First-principles data

According to SevenNet-l3i5 (machine-learned potential), Y4ZrCu in P4/mmm, #123 has a bulk modulus of 56 GPa.